[DFT (PBEsol)] AgPt in No. 166, P = 5 GPa: density of states within about 0.2 eV of the Fermi level = 0.686 states/eV per atom, mean Fermi velocity = 5.227 10⁵ m/s
[MACE-MPA-0 (machine-learned potential)] BiOSc3 in No. 221, keeping the Sc3InO lattice: shear modulus (Hill average) = 37.66 GPa, Young's modulus (Hill average) = 101.6 GPa, elastic constant C11 = 150.4 GPa, elastic constant C12 = 92.91 GPa, elastic constant C44 = 45.12 GPa, Poisson's ratio (Hill average) = 0.349
[DFT-LDA] CoPd5 in No. 189, parallel spins: net magnetic moment = 0.66 μB/atom
[HSE06+D3(BJ)] C2H3AuClN in No. 11, P = 1 GPa: theoretical smallest direct gap = 4.551 eV